DFT results

Within DFT (r2SCAN), Sr3PbO5 (P-43m) is found to have a volume of 19 Å³/atom. Within DFT (r2SCAN), FeRhPdZn (F-43m) is found to have a volume of 14 Å³/atom. Within hybrid DFT (HSE06), Hf₃Au₄ (I4/mmm) is found to have a volume of 19 Å³/atom. Within PET-OMat-S (machine-learned potential), VW₃C₄ (Fmm2) is found to have a volume of 10 Å³/atom. ordered CdTe₀.₂₅Se₀.₅S₀.₂₅ (Cm) was studied in DFT-PBEsol, where its volume equals 29 Å³/atom. SrAuAl₆ (P4/mmm) was studied in DFT-PBEsol, where its volume equals 20 Å³/atom. Within optPBE-vdW, ordered Ba₀.₅Ca₀.₅IrO₄ (C2) is found to have a volume of 16 Å³/atom. Hf3Ta3ZrV2 (R3) was studied in DFT-PBEsol, where its volume equals 18 Å³/atom. Ta₅Rh (P4/mmm) was studied in DFT-PBEsol, where its volume equals 17 Å³/atom. ordered CoAl₀.₇₅Ga₁.₂₅ (P-43m) was studied in DFT (r2SCAN), where its volume equals 15 Å³/atom. Within DFT-PBEsol, AgZnGaS₃ (Cm) is found to have a volume of 20 Å³/atom. NiAuSn₈Sb₁₀ (Cmmm) was studied in hybrid DFT (HSE06), where its volume equals 27 Å³/atom.